DFT results

optB88-vdW//r2SCAN+rVV10 gives the reaction Mo(NMe2)4 → Mo(NMe2)3* + NMe2* (Mo(NMe2)4 = tetrakis(dimethylamido)molybdenum) at a full inhibitor layer of butanethiol (bound by BuSH → C4H9S* + ½ H2; 5.9 per nm²), less one molecule per cell, on clean (110) surface of molybdenum (simulation cell cross-section 1.54 nm²) (remark: not checked against measurements; from a constrained structure, not a true saddle; its electronic state is in doubt) an activation barrier from the adsorbed state of 6.13 eV. HSE06-D3(BJ)//r2SCAN+rVV10 gives the reaction SiHCl3(g) → SiHCl2* + Cl* (dissociative adsorption) at the two atoms of one dimer (bare Si and bare Si) on hydrogen-covered Si0.25Ge0.75 (001) surface with 2×1 periodicity, apart from the reaction site, with in-plane lattice constrained to silicon (ε = −3.0%) (periodic surface cell, 2.36 nm²) (remark: r2SCAN+rVV10 missed its lab check on barriers; a barrierless path may exist; one random arrangement of the alloy) an activation energy from the adsorbed state of 0.22 eV, a saddle-point energy relative to the separated reactants of -0.38 eV, an energy barrier of the reverse step of 2.27 eV and a ΔE‡_overall, largest rise from any state to a subsequent one of 0.22 eV. HSE06-D3(BJ)//r2SCAN+rVV10 gives the reaction AsH3(g) + H* → AsH2* + H2(g) (exchange with a surface group; the two bonds swap partners) at a surface Si atom on Si(110) surface covered with adsorbed hydrogen (periodic surface cell, 1.25 nm²) (remark: not checked against measurements) an activation energy from the adsorbed state of 2.07 eV, a saddle-point energy relative to the separated reactants of 1.86 eV, a reverse barrier from the adsorbed products of 2.40 eV and an overall energy barrier including desorption (largest rise from any state to a later one) of 2.07 eV. ωB97M-V//r2SCAN+rVV10 with a CCSD(T) cluster correction gives the reaction O-Si(nPr)Cl2* + H2O → O-Si(nPr)Cl(OH)* + HCl (co-reactant's ligand exchange; following O-H* + Si(nPr)Cl3 → O-Si(nPr)Cl2* + HCl; the grafted Si is bonded to one O of the surface) on α-cristobalite SiO2(101) with single silanols (one OH per surface Si) at 4.9 per nm² (periodic surface cell, 1.63 nm²) (remark: r2SCAN+rVV10 missed its lab check on barriers) an activation energy from the adsorbed state of 0.68 eV, a saddle-point energy relative to the separated reactants of 0.14 eV, a reverse barrier from the adsorbed products of 0.81 eV and an overall energy barrier including desorption (largest rise from any state to a later one) of 0.72 eV. rev-vdW-DF2//r2SCAN+rVV10 predicts that the reaction SiH2Cl2(g) → SiHCl2* + H* (dissociative adsorption; SiHCl2 goes to the Si atom and H to the Ge atom) at the two atoms of one dimer (bare Si and bare Ge) on clean Si0.5Ge0.5(001)-2×1, strained to the lattice of Si (−2.0%) (2.36 nm² cell) (remark: r2SCAN+rVV10 missed its lab check on barriers; one random arrangement of the alloy) has an activation energy from the adsorbed state of 0.54 eV, a saddle-point energy relative to the separated reactants of 0.09 eV, an energy barrier of the reverse step of 1.84 eV and a ΔE‡_overall, largest rise from any state to a subsequent one of 0.54 eV. rev-vdW-DF2//r2SCAN+rVV10 gives the reaction BuSH → SBu* + H* (by S-H scission, on the surface's metal atoms; BuSH = butanethiol) on W(110), with half a layer of O in threefold hollows (2×1) (1.13 nm² cell) (remark: r2SCAN+rVV10 missed its lab check on barriers) an activation barrier from the adsorbed state of 0.34 eV and an ETS − E(separated reactants) of -0.89 eV. HSE06-D3(BJ)//r2SCAN+rVV10 gives the reaction SiH4(g) + H* → SiH3* + H2(g) (exchange with a surface group; the molecule's Si atom gives one of its own H atoms to the leaving group, and takes the surface's) at a surface Ge atom on Ge(110) surface covered with adsorbed hydrogen (periodic surface cell, 1.36 nm²) (remark: not checked against measurements; a lower path may exist) an activation energy from the adsorbed state of 2.37 eV, a saddle-point energy relative to the separated reactants of 2.17 eV, a reverse barrier from the adsorbed products of 2.56 eV and an overall energy barrier including desorption (largest rise from any state to a later one) of 2.37 eV. rev-vdW-DF2//r2SCAN+rVV10 gives the reaction TiBr4 → TiBr3* + Br* on clean (111) surface of copper (simulation cell cross-section 0.88 nm²) (remark: r2SCAN+rVV10 missed its lab check on barriers; a lower path may exist; a structure isn't fully relaxed) an activation barrier from the adsorbed state of 0.13 eV and an ETS − E(separated reactants) of -1.18 eV. rev-vdW-DF2//r2SCAN+rVV10 predicts that the reaction NH2* + OctSH → C8H17S* + NH3 (OctSH = 1-octanethiol) on amorphous Si3N4 film surface with NH2 and NH site densities of 4.3 and 4.3 nm⁻², respectively (simulation cell cross-section 2.33 nm²) (remark: r2SCAN+rVV10 missed its lab check on barriers; its edge-sharing tetrahedra may be unusually reactive; one patch of a glass that a learned potential made; the slab has a lower form) has an activation barrier from the adsorbed state of 1.02 eV and an ETS − E(separated reactants) of 0.06 eV. r2SCAN+rVV10 predicts that the reaction Ga(CH3)3(g) → Ga(CH3)2* + CH3* (dissociative adsorption) at two atoms of one trimer (bare As and bare As) on clean GaAs(111)B(2×2) slab (periodic surface cell, 1.66 nm²) (remark: this method missed its lab check on barriers) has an activation energy from the adsorbed state of 1.40 eV, a saddle-point energy relative to the separated reactants of 0.85 eV and a ΔE‡_overall, largest rise from any state to a subsequent one of 1.40 eV. RPBE//r2SCAN+rVV10 gives the reaction toluidine → C7H8N* + H* (by N-H scission, with the H going to the surface's N; toluidine = p-toluidine) on pristine TiN(100) (simulation cell cross-section 1.16 nm²) (remark: r2SCAN+rVV10 missed its lab check on barriers) an activation barrier from the adsorbed state of 0.99 eV and an ETS − E(separated reactants) of 1.28 eV. RPBE//r2SCAN+rVV10 predicts that the reaction MoO2Cl2 → MoOCl2* + O* on clean (10-10) surface of ruthenium (simulation cell cross-section 0.92 nm²) (remark: r2SCAN+rVV10 missed its lab check on barriers; a higher saddle may lie on the way; its electronic state is in doubt; r2SCAN+rVV10's magnetism here may be an artefact) has an activation barrier from the adsorbed state of 0.55 eV and an ETS − E(separated reactants) of -1.78 eV. r2SCAN+rVV10 predicts that the reaction Ru(dmpd)2 → C14H21Ru* + H* (by C-H scission, on the surface's metal atoms; Ru(dmpd)2 = bis(2,4-dimethylpentadienyl)ruthenium) on bare cubic TaN(100), distorted (1.54 nm² cell) (remark: this method missed its lab check on barriers; includes a rearrangement of the surface; its electronic state is in doubt; other bonds change too; the adsorbed molecule has a nearly broken bond; the ideal slab's distortion is peculiar to this cell) has an activation barrier from the adsorbed state of 0.30 eV. RPBE//r2SCAN+rVV10 predicts that the reaction Ru(tmm)(CO)3 → Ru(tmm)(CO)2* + CO (Ru(tmm)(CO)3 = tricarbonyl(trimethylenemethane)ruthenium) on model Ru native oxide: disordered RuO2 overlayer on Ru(0001), 3.8 OH per nm² (simulation cell cross-section 1.57 nm²) (remark: r2SCAN+rVV10 missed its lab check on barriers; includes a change of the surface's moments; its electronic state is in doubt; one patch of a glass that a learned potential made; other bonds change too; the adsorbed molecule has a nearly broken bond) has an activation barrier from the adsorbed state of 0.25 eV. HSE06-D3(BJ)//r2SCAN+rVV10 gives the reaction OH* → O* + H* (decomposition of an adsorbed fragment; the group's H moves to a surface N atom that is three or more bonds from its site, and its O atom bonds to a surface Ga atom that is two bonds from its site) at two bonded surface atoms (Ga-OH and N-H) on otherwise clean GaN(11-20) (slab area 1.14 nm² per cell) (remark: r2SCAN+rVV10 missed its lab check on barriers) an activation barrier (from the start of the path) of 1.50 eV and an Ea (reverse) of 0.11 eV. ωB97M-V//r2SCAN+rVV10 predicts that the reaction Hf(NO3)4 → Hf(NO3)3* + NO3* on amorphous HfO2 with 6.7 OH per nm² (1.19 nm² cell) (remark: r2SCAN+rVV10 missed its lab check on barriers; a higher saddle may lie on the way; a lower, reacted state exists; one patch of a glass that a learned potential made) has an activation barrier from the adsorbed state of 0.19 eV. RPBE//r2SCAN+rVV10 predicts that the reaction Hf(NMe2)4 → C8H23HfN4* + H* (by C-H scission; Hf(NMe2)4 = tetrakis(dimethylamido)hafnium) on bare CoSi2(111), ending in a Si-Co-Si trilayer (1.10 nm² cell) (remark: r2SCAN+rVV10 missed its lab check on barriers) has an activation barrier from the adsorbed state of 1.35 eV and an ETS − E(separated reactants) of 1.27 eV. HSE06-D3(BJ)//r2SCAN+rVV10 gives the reaction O-H* + HfI4 → O-HfI3* + HI on amorphous Ta2O5 with 4.7 OH/nm² (simulation cell cross-section 1.27 nm²) (remark: r2SCAN+rVV10 missed its lab check on barriers; includes a surface proton's move; one patch of a glass that a learned potential made; the slab has a lower form) an activation barrier from the adsorbed state of 0.81 eV. optB88-vdW//r2SCAN+rVV10 gives the reaction O-H* + Mo(NtBu)2(NMe2)2 → O-Mo(NtBu)2(NMe2)* + HNMe2 (Mo(NtBu)2(NMe2)2 = bis(tert-butylimido)bis(dimethylamido)molybdenum) at a full inhibitor layer of (dimethylamino)trimethylsilane (bound by SiMe3(NMe2) + H* → SiC3H9* + C2H7N; 2.7 per nm²) on amorphous Al2O3 with 7.2 OH/nm² (simulation cell cross-section 1.11 nm²) (remark: not checked against measurements; crowded by its periodic images; one patch of a glass that a learned potential made; the slab has a lower form) an activation barrier from the adsorbed state of 2.92 eV.